Simulation summary

We ran rev-vdW-DF2 on InSn (#67) and found that its density of states within about 0.2 eV of the Fermi level is 0.485 states/eV per atom and its mean Fermi velocity is 10.16 10⁵ m/s.
When Ni3Cu3Sn2 (#38) (biaxially strained by +1.5% in the (001) plane, cell otherwise fixed) is calculated with PBEsol, the density of states within about 0.2 eV of the Fermi level is 0.532 states/eV per atom, the energy relative to the unstrained cell is 6.067 meV/atom and the mean in-plane stress, positive in tension is 4.952 GPa.
We ran PBEsol on TiTaC2 (#123) and found that its density of states within about 0.2 eV of the Fermi level is 0.292 states/eV per atom, its mean Fermi velocity is 6.863 10⁵ m/s, its shear modulus (Hill average) is 230.2 GPa, its Young's modulus (Hill average) is 553.4 GPa, its elastic constant C11 is 603.4 GPa and its elastic constant C12 is 206.1 GPa.
We ran PBE on ZrNbSi2 (Pmmm) and found that its density of states within about 0.2 eV of the Fermi level is 0.579 states/eV per atom and its mean Fermi velocity is 5.121 10⁵ m/s.
When Hf2NbN3 (Immm) (on the lattice of Ti2NbN3) is calculated with LAK, the density of states within about 0.2 eV of the Fermi level is 0.267 states/eV per atom.
We ran PBEsol on SnAl6 (C2/m) (remark: doubtful: the k-mesh, or the interpolation on it, may be too coarse) and found that its density of states within about 0.2 eV of the Fermi level is 0.439 states/eV per atom.
We ran PBE on Hf2W2C3 (R-3m) (+1% uniaxial strain along [0001]) and found that its density of states within about 0.2 eV of the Fermi level is 0.484 states/eV per atom, its energy relative to the unstrained cell is 1.230 meV/atom and its uniaxial stress, positive in tension is 3.058 GPa.
We ran SCAN on WMoGe2Si2 (#8) (+2.4% (010) biaxial strain) and found that its density of states within about 0.2 eV of the Fermi level is 0.139 states/eV per atom, its energy relative to the unstrained cell is 22.61 meV/atom and its mean in-plane stress, positive in tension is 10.30 GPa.
When AgAu2In (#216) is calculated with r²SCAN, the density of states within about 0.2 eV of the Fermi level is 0.261 states/eV per atom and the mean Fermi velocity is 13.76 10⁵ m/s.
We ran r²SCAN on Fe2PdMn (#156) (remark: not the ground state) and found that its density of states within about 0.2 eV of the Fermi level is 0.872 states/eV per atom, its mean Fermi velocity is 2.839 10⁵ m/s, its spin polarisation near the Fermi level is -64.74 % and its largest spin moment on one atom is 3.374 μB.
When RuFe2Pt (#123) is calculated with SCAN (remark: not the ground state), the density of states within about 0.2 eV of the Fermi level is 0.973 states/eV per atom, the spin polarisation near the Fermi level is -54.77 % and the largest spin moment on one atom is 3.364 μB.
We ran PBEsol on ScSbSeTe2 (#44) and found that its density of states within about 0.2 eV of the Fermi level is 0.659 states/eV per atom.